Formula; Symmetry; System; Theory; Result
Rh2PtIn; I4/mmm; Zn substituting for In, 1 in 8; DFT (r2SCAN); "unit cell dimension a 4.012 Å; c 7.606 Å; mean distance between the dopant and its 12 nearest neighbours 2.731 Å; atomic volume change ΔΩ/Ω0 -1.117 %"
monoclinic wolframite NbScO4; -; Y dopant on a Nb site, 1/4 substitution; DFT (r2SCAN); "unit cell dimension a 4.898 Å; lattice parameter b 5.751 Å; c 5.207 Å; mean distance between the dopant and its 6 nearest neighbours 2.244 Å; atomic volume change ΔΩ/Ω0 4.580 %"
LiUFe4P4; Cmmm; S substituting for P (site 1 of 2), 25% S; DFT (r2SCAN); "unit cell dimension a 5.297 Å; lattice parameter b 9.205 Å; c 5.305 Å; mean distance between the dopant and its 5 nearest neighbours 2.217 Å; atomic volume change ΔΩ/Ω0 0.203 %"
monoclinic SnAu2SbBi2; Cm, no. 8; -; DFT-PBEsol; "unit cell dimension a 7.989 Å; lattice parameter b 4.634 Å; c 9.116 Å; ρ 10.85 g/cm^3; mean nearest-neighbor separation 2.865 Å; average distance from Sn to its 4 nearest neighbors 2.869 Å"
rhombohedral B5P3AsSb; R3m, no. 160; Si dopant on a P site (site 3 of 3), 1/12 substitution; DFT (r2SCAN); "unit cell dimension a 3.344 Å; c 41.33 Å; mean distance between the dopant and its 4 nearest neighbours 2.042 Å; atomic volume change ΔΩ/Ω0 0.212 %"
trigonal Al4Mo3Ti5N4; P3m1, no. 156; Cd dopant on an Al site (site 1 of 4), x_Cd = 25%; DFT (r2SCAN); "unit cell dimension a 2.995 Å; c 27.39 Å; mean distance between the dopant and its 12 nearest neighbours 3.000 Å; atomic volume change ΔΩ/Ω0 2.495 %"
trigonal Mo3TaTi2; P3m1, no. 156; -; DFT (r2SCAN); "unit cell dimension a 4.575 Å; c 5.344 Å"
cinnabar-type HgSe; -; Ge dopant on a Se site, 1/12 substitution; r2SCAN+D3(BJ); "unit cell dimension a 4.295 Å; c 9.730 Å; mean distance between the dopant and its 2 nearest neighbours 2.538 Å; atomic volume change ΔΩ/Ω0 -1.208 %"